Computed values

compound, case, functional, remark, result
aqueous cleavage of the Si-O bond of SiF-O at a bridgehead of the cage Si(OSiH2O)3SiH (a cluster model of SiO2) by HF, "associative attack at 1 molar etchant, with 3 more water molecules included explicitly", ωB97M-V/SMD//B3LYP-D4, this method missed its lab check, gas-phase electronic contribution to the activation free energy at 25 °C 33.1 kJ mol⁻¹; continuum solvation contribution to ΔG‡ at 25 °C -34.4 kJ mol⁻¹; ΔZPE term of the free-energy barrier ΔG‡ at 25 °C 2.5 kJ mol⁻¹; thermal correction to ΔH‡ at 25 °C (ZPE not included) 0.0 kJ mol⁻¹; −TΔS‡ at 25 °C 54.5 kJ mol⁻¹
the aqueous cleavage of the Y-O bond of YF2(H2O)-OY(OH)2(H2O) (a cluster model of Y2O3) by HCl, "3 further explicit waters, etchant at 1 mol/L, its parts already together, a path on which the metal first binds the new group", ωB97M-V/SMD//B3LYP-D4, "this method missed its lab check; the metal has fewer neighbors than in many solids, so may react far more easily than its film; the metal may hold too few waters; ωB97M-V's barriers on metals are below measured ones; forms with a further bridge, which can be much lower, were left out", gas-phase electronic contribution to the activation free energy at 25 °C 52.3 kJ mol⁻¹; ΔZPE term of the free-energy barrier ΔG‡ at 25 °C -2.5 kJ mol⁻¹; −TΔS‡ at 25 °C 7.9 kJ mol⁻¹
"Si-Cl cleavage in Si(SiH3)3-Cl by F⁻ (halogen-etched Si cluster model, aqueous)", "associative attack at 1 molar etchant, with 3 more water molecules included explicitly", ωB97M-V/SMD//B3LYP-D4, "this method missed its lab check; rough, as its top isn't a saddle", gas-phase electronic contribution to the activation free energy at 25 °C -83.7 kJ mol⁻¹; continuum solvation contribution to ΔG‡ at 25 °C 49.0 kJ mol⁻¹; ΔZPE term of the free-energy barrier ΔG‡ at 25 °C 9.5 kJ mol⁻¹; thermal correction to ΔH‡ at 25 °C (ZPE not included) 0.7 kJ mol⁻¹; −TΔS‡ at 25 °C 54.0 kJ mol⁻¹
"In-O bond cleavage of the In(OH)2(H2O)-OZn(OH)(H2O)2 cluster for an oxide of In, Ga, Zn or Sn such as IGZO or ITO, by HF in aqueous solution", "pathway with the entering group first bound to the metal, at 1 M etchant with 3 more explicit waters", ωB97M-V/SMD//B3LYP-D4, "this method missed its lab check; the metal has fewer neighbors than in many solids, so may react far more easily than its film; the metal may hold too few waters; ωB97M-V's barriers on metals are below measured ones; forms with a further bridge, which can be much lower, were left out", gas-phase electronic contribution to the activation free energy at 25 °C 70.3 kJ mol⁻¹; continuum solvation contribution to ΔG‡ at 25 °C -34.4 kJ mol⁻¹; ΔZPE term of the free-energy barrier ΔG‡ at 25 °C -4.0 kJ mol⁻¹; thermal correction to ΔH‡ at 25 °C (ZPE not included) -1.7 kJ mol⁻¹; −TΔS‡ at 25 °C 4.5 kJ mol⁻¹
the aqueous cleavage of the Sc-N bond of ScCl2(H2O)-NHSc(OH)2(H2O) (a cluster model of ScN) by HCl, "3 further explicit waters, etchant at 1 mol/L, its parts already together, a path on which the metal first binds the new group", ωB97M-V/SMD//B3LYP-D4, "this method missed its lab check; the metal has fewer neighbors than in many solids, so may react far more easily than its film; the metal may hold too few waters; ωB97M-V's barriers on metals are below measured ones; forms with a further bridge, which can be much lower, were left out", gas-phase electronic contribution to the activation free energy at 25 °C 5.3 kJ mol⁻¹; continuum solvation contribution to ΔG‡ at 25 °C 73.1 kJ mol⁻¹; ΔZPE term of the free-energy barrier ΔG‡ at 25 °C -9.9 kJ mol⁻¹; thermal correction to ΔH‡ at 25 °C (ZPE not included) -2.6 kJ mol⁻¹; −TΔS‡ at 25 °C 5.6 kJ mol⁻¹
NH3 attack on a WO2(OH)-OWO2OH cluster representing WO3 with W–O bond rupture in aqueous medium, "pathway with the entering group first bound to the metal, at 1 M etchant with 3 more explicit waters", ωB97M-V/SMD//B3LYP-D4, "this method missed its lab check; the metal has fewer neighbors than in many solids, so may react far more easily than its film; the metal may hold too few waters; ωB97M-V's barriers on metals are below measured ones; forms with a further bridge, which can be much lower, were left out", gas-phase electronic contribution to the activation free energy at 25 °C 48.8 kJ mol⁻¹; continuum solvation contribution to ΔG‡ at 25 °C 18.4 kJ mol⁻¹; ΔZPE term of the free-energy barrier ΔG‡ at 25 °C -11.1 kJ mol⁻¹; thermal correction to ΔH‡ at 25 °C (ZPE not included) 1.9 kJ mol⁻¹; −TΔS‡ at 25 °C -4.3 kJ mol⁻¹
neutral Si–N hydrolysis of Si(NH2)3-NH2 (Si3N4 cluster model) in water, "with 1 more explicit water, in pure H2O, adduct-forming associative path", ωB97M-V/SMD//B3LYP-D4, this method missed its lab check; ωB97M-V's Si-N barriers are far below those from measured etch rates, gas-phase electronic contribution to the activation free energy at 25 °C 58.2 kJ mol⁻¹; continuum solvation contribution to ΔG‡ at 25 °C -13.9 kJ mol⁻¹; ΔZPE term of the free-energy barrier ΔG‡ at 25 °C 6.5 kJ mol⁻¹; thermal correction to ΔH‡ at 25 °C (ZPE not included) -4.6 kJ mol⁻¹; −TΔS‡ at 25 °C 43.5 kJ mol⁻¹
wet-etch cleavage of the Hf–O bond of Hf(OH)3–OAl(OH)2(H2O) (doped/mixed HfO2 cluster model) by HF2⁻(aq), "pathway with the entering group first bound to the metal, at 1 M etchant with 3 more explicit waters", ωB97M-V/SMD//B3LYP-D4, "this method missed its lab check; the metal has fewer neighbors than in many solids, so may react far more easily than its film; the metal may hold too few waters; ωB97M-V's barriers on metals are below measured ones; forms with a further bridge, which can be much lower, were left out", gas-phase electronic contribution to the activation free energy at 25 °C 52.8 kJ mol⁻¹; continuum solvation contribution to ΔG‡ at 25 °C -12.2 kJ mol⁻¹; ΔZPE term of the free-energy barrier ΔG‡ at 25 °C -2.0 kJ mol⁻¹; thermal correction to ΔH‡ at 25 °C (ZPE not included) -2.0 kJ mol⁻¹; −TΔS‡ at 25 °C 4.3 kJ mol⁻¹
the aqueous oxidation of the Si-Si bond of SiF3-SiH2PH2 (a cluster model of phosphorus-doped silicon) by peracetic acid, "3 further explicit waters, etchant at 1 mol/L, multistep oxidation", ωB97M-V/SMD//B3LYP-D4, this method missed its lab check, gas-phase electronic contribution to the activation free energy at 25 °C 33.9 kJ mol⁻¹; continuum solvation contribution to ΔG‡ at 25 °C -39.8 kJ mol⁻¹; ΔZPE term of the free-energy barrier ΔG‡ at 25 °C 1.8 kJ mol⁻¹; thermal correction to ΔH‡ at 25 °C (ZPE not included) -1.4 kJ mol⁻¹; −TΔS‡ at 25 °C 58.3 kJ mol⁻¹
aqueous oxidation of the Si-H bond of Si(OSiH3)(SiH3)2-H (a cluster model of silicon's native oxide) by peracetic acid with HF, "3 additional explicit water molecules, 1 M preassociated etchant, stepwise oxidation", ωB97M-V/SMD//B3LYP-D4, this method missed its lab check, gas-phase electronic contribution to the activation free energy at 25 °C 49.7 kJ mol⁻¹; continuum solvation contribution to ΔG‡ at 25 °C 0.6 kJ mol⁻¹; ΔZPE term of the free-energy barrier ΔG‡ at 25 °C -1.1 kJ mol⁻¹; thermal correction to ΔH‡ at 25 °C (ZPE not included) -3.3 kJ mol⁻¹; −TΔS‡ at 25 °C 63.5 kJ mol⁻¹
cleavage of the Si–N bond of the silicon nitride cluster model SiF3-N(SiH3)2 by H3PO4 in aqueous solution, "associative attack at 1 molar etchant, with 2 more water molecules included explicitly", ωB97M-V/SMD//B3LYP-D4, this method missed its lab check; ωB97M-V's Si-N barriers are far below those from measured etch rates, gas-phase electronic contribution to the activation free energy at 25 °C -87.0 kJ mol⁻¹; continuum solvation contribution to ΔG‡ at 25 °C 69.1 kJ mol⁻¹; ΔZPE term of the free-energy barrier ΔG‡ at 25 °C 3.0 kJ mol⁻¹; thermal correction to ΔH‡ at 25 °C (ZPE not included) 2.9 kJ mol⁻¹; −TΔS‡ at 25 °C 49.0 kJ mol⁻¹
"aqueous SiH(SiH3)F-H + HF2⁻ reaction (Si-H cleavage, Si cluster model)", "associative attack at 1 molar etchant, with 3 more water molecules included explicitly", ωB97M-V/SMD//B3LYP-D4, this method missed its lab check, gas-phase electronic contribution to the activation free energy at 25 °C -37.5 kJ mol⁻¹; continuum solvation contribution to ΔG‡ at 25 °C 45.7 kJ mol⁻¹; ΔZPE term of the free-energy barrier ΔG‡ at 25 °C -1.6 kJ mol⁻¹; thermal correction to ΔH‡ at 25 °C (ZPE not included) 3.5 kJ mol⁻¹; −TΔS‡ at 25 °C 42.1 kJ mol⁻¹
the aqueous oxidation of the In-P bond of In(OH)2(H2O)-PH2 (a cluster model of InP) by Br2, "3 further explicit waters, etchant at 1 mol/L, multistep oxidation", ωB97M-V/SMD//B3LYP-D4, "this method missed its lab check; rough, as its top isn't a saddle; the metal has fewer neighbors than in many solids, so may react far more easily than its film; the metal may hold too few waters; ωB97M-V's barriers on metals are below measured ones", gas-phase electronic contribution to the activation free energy at 25 °C -163.1 kJ mol⁻¹; continuum solvation contribution to ΔG‡ at 25 °C 100.9 kJ mol⁻¹; ΔZPE term of the free-energy barrier ΔG‡ at 25 °C 9.9 kJ mol⁻¹; thermal correction to ΔH‡ at 25 °C (ZPE not included) -5.1 kJ mol⁻¹; −TΔS‡ at 25 °C 67.5 kJ mol⁻¹
wet-etch step in which aqueous H3O⁺ breaks the Si-F bond of Si(SiH3)3-F (a model cluster for silicon previously etched with a halogen) by acid hydrolysis, "1 M etchant, +6 explicit H2O, direct reaction, no adduct formed", ωB97M-V/SMD//B3LYP-D4, "this method missed its lab check; probably too high, as the hydronium must stay beside the bond", gas-phase electronic contribution to the activation free energy at 25 °C 37.5 kJ mol⁻¹; continuum solvation contribution to ΔG‡ at 25 °C -24.1 kJ mol⁻¹; ΔZPE term of the free-energy barrier ΔG‡ at 25 °C -4.4 kJ mol⁻¹; thermal correction to ΔH‡ at 25 °C (ZPE not included) 2.7 kJ mol⁻¹; −TΔS‡ at 25 °C 46.4 kJ mol⁻¹
the aqueous cleavage of the Si-Si bond of SiF3-SiH2BH3⁻ (a cluster model of boron-doped silicon) by water, "3 further explicit waters, in pure water, associative path", ωB97M-V/SMD//B3LYP-D4, this method missed its lab check; a lower path may exist, gas-phase electronic contribution to the activation free energy at 25 °C 136.4 kJ mol⁻¹; continuum solvation contribution to ΔG‡ at 25 °C -38.9 kJ mol⁻¹; ΔZPE term of the free-energy barrier ΔG‡ at 25 °C -1.4 kJ mol⁻¹; thermal correction to ΔH‡ at 25 °C (ZPE not included) -2.8 kJ mol⁻¹; −TΔS‡ at 25 °C 51.2 kJ mol⁻¹
HF attack on a Si(OH)2F-OSiH3 cluster representing SiO2 with Si–O bond rupture in aqueous medium, "associative attack at 1 molar etchant, with 4 more water molecules included explicitly", ωB97M-V/SMD//B3LYP-D4, this method missed its lab check, gas-phase electronic contribution to the activation free energy at 25 °C -4.3 kJ mol⁻¹; continuum solvation contribution to ΔG‡ at 25 °C -28.1 kJ mol⁻¹; ΔZPE term of the free-energy barrier ΔG‡ at 25 °C 10.1 kJ mol⁻¹; thermal correction to ΔH‡ at 25 °C (ZPE not included) -4.6 kJ mol⁻¹; −TΔS‡ at 25 °C 65.5 kJ mol⁻¹
Ge-Ge bond cleavage by HF in the germanium cluster model Ge(GeH3)(OH)2-GeH3 in water, "1 M etchant, +2 explicit H2O, direct reaction, no adduct formed", ωB97M-V/SMD//B3LYP-D4, this method missed its lab check; ωB97M-V's barriers for Ge and SiGe are far above those from measured etch rates, gas-phase electronic contribution to the activation free energy at 25 °C 110.2 kJ mol⁻¹; continuum solvation contribution to ΔG‡ at 25 °C -22.8 kJ mol⁻¹; ΔZPE term of the free-energy barrier ΔG‡ at 25 °C 1.2 kJ mol⁻¹; thermal correction to ΔH‡ at 25 °C (ZPE not included) -1.0 kJ mol⁻¹; −TΔS‡ at 25 °C 50.1 kJ mol⁻¹
cleavage of the Si–Ge bond by aqueous OH⁻ in the SiH2(GeH3)-GeH3 cluster model of SiGe, "associative attack at 1 molar etchant, with 2 more water molecules included explicitly", ωB97M-V/SMD//B3LYP-D4, this method missed its lab check; ωB97M-V's barriers for Ge and SiGe are far above those from measured etch rates, gas-phase electronic contribution to the activation free energy at 25 °C -98.1 kJ mol⁻¹; continuum solvation contribution to ΔG‡ at 25 °C 83.8 kJ mol⁻¹; ΔZPE term of the free-energy barrier ΔG‡ at 25 °C 7.8 kJ mol⁻¹; thermal correction to ΔH‡ at 25 °C (ZPE not included) 0.3 kJ mol⁻¹; −TΔS‡ at 25 °C 47.6 kJ mol⁻¹
HCl attack on a Zr(OH)F2-OZr(OH)3 cluster representing ZrO2 with Zr–O bond rupture in aqueous medium, "3 extra explicit H2O, [preassociated etchant] = 1 M, via initial coordination of the entering group to the metal", ωB97M-V/SMD//B3LYP-D4, "this method missed its lab check; the metal has fewer neighbors than in many solids, so may react far more easily than its film; the metal may hold too few waters; ωB97M-V's barriers on metals are below measured ones; forms with a further bridge, which can be much lower, were left out", gas-phase electronic contribution to the activation free energy at 25 °C 63.8 kJ mol⁻¹; continuum solvation contribution to ΔG‡ at 25 °C -4.7 kJ mol⁻¹; ΔZPE term of the free-energy barrier ΔG‡ at 25 °C -5.5 kJ mol⁻¹; thermal correction to ΔH‡ at 25 °C (ZPE not included) 0.5 kJ mol⁻¹; −TΔS‡ at 25 °C -1.8 kJ mol⁻¹
the aqueous cleavage of the Si-Si bond of SiF3-SiH2F (a cluster model of silicon) by OH⁻, "3 further explicit waters, etchant at 1 mol/L, associative path", ωB97M-V/SMD//B3LYP-D4, this method missed its lab check, gas-phase electronic contribution to the activation free energy at 25 °C 45.8 kJ mol⁻¹; continuum solvation contribution to ΔG‡ at 25 °C 34.5 kJ mol⁻¹; ΔZPE term of the free-energy barrier ΔG‡ at 25 °C -5.4 kJ mol⁻¹; thermal correction to ΔH‡ at 25 °C (ZPE not included) -1.6 kJ mol⁻¹; −TΔS‡ at 25 °C 3.2 kJ mol⁻¹
aqueous cleavage of the Si-N bond of Si(OSi(OH)3)(OH)2-NHSiH3 (a cluster model of nitride with silica on it) by HF with HCl, associative route in 1 M pre-associated etchant with 3 extra explicit solvent waters, ωB97M-V/SMD//B3LYP-D4, this method missed its lab check; ωB97M-V's Si-N barriers are far below those from measured etch rates, gas-phase electronic contribution to the activation free energy at 25 °C 30.9 kJ mol⁻¹; continuum solvation contribution to ΔG‡ at 25 °C -3.5 kJ mol⁻¹; ΔZPE term of the free-energy barrier ΔG‡ at 25 °C -6.4 kJ mol⁻¹; thermal correction to ΔH‡ at 25 °C (ZPE not included) 0.2 kJ mol⁻¹; −TΔS‡ at 25 °C -0.2 kJ mol⁻¹
scission of the Si-N bond of Si(OH)3-NHSiH3 (a Si3N4 model cluster) by OH⁻ in aqueous solution, "associative attack at 1 molar etchant, with 6 more water molecules included explicitly", ωB97M-V/SMD//B3LYP-D4, this method missed its lab check; ωB97M-V's Si-N barriers are far below those from measured etch rates, gas-phase electronic contribution to the activation free energy at 25 °C 39.7 kJ mol⁻¹; continuum solvation contribution to ΔG‡ at 25 °C 21.8 kJ mol⁻¹; ΔZPE term of the free-energy barrier ΔG‡ at 25 °C -5.3 kJ mol⁻¹; thermal correction to ΔH‡ at 25 °C (ZPE not included) -5.0 kJ mol⁻¹; −TΔS‡ at 25 °C 12.3 kJ mol⁻¹
Zr-O bond scission by aqueous HF2⁻ in Zr(OSiH3)2(OH)-OSiH3 (a model cluster for Zr silicate), "pathway with the entering group first bound to the metal, at 1 M etchant with 3 more explicit waters", ωB97M-V/SMD//B3LYP-D4, "this method missed its lab check; another path, with a much lower barrier, may be taken instead; the metal has fewer neighbors than in many solids, so may react far more easily than its film; the metal may hold too few waters; ωB97M-V's barriers on metals are below measured ones; forms with a further bridge, which can be much lower, were left out", gas-phase electronic contribution to the activation free energy at 25 °C 54.3 kJ mol⁻¹; continuum solvation contribution to ΔG‡ at 25 °C 10.8 kJ mol⁻¹; ΔZPE term of the free-energy barrier ΔG‡ at 25 °C -4.1 kJ mol⁻¹; thermal correction to ΔH‡ at 25 °C (ZPE not included) -1.1 kJ mol⁻¹; −TΔS‡ at 25 °C -0.6 kJ mol⁻¹